Computed values

A neutral native titanium interstitial (Ti_i) in As3Ga3Ti10 (P-62m, No. 189) (48-atom simulation cell) was studied in DFT (LDA), where its density of states within about 0.4 eV of the Fermi energy equals 0.826 states/eV per atom.
N substituting for C (next to 4 Ta and 2 W) in Ta2W3TiC6 (P4mm) (1 in 24) was studied in BEEF-vdW, where its density of states within about 0.4 eV of the Fermi energy equals 0.398 states/eV per atom.
Indium substituting for gallium (InGa) (site 1 of 3) in Au3Ga4La2Zn (P-4m2, No. 115) (1 in every 16 substituted) was studied in DFT (r2SCAN), where its density of states within about 0.4 eV of the Fermi energy equals 0.426 states/eV per atom.
Within hybrid DFT (HSE06), InIr4Se8 (I-4m2, No. 119) is found to have a density of states within about 0.4 eV of the Fermi energy of 0.497 states/eV per atom.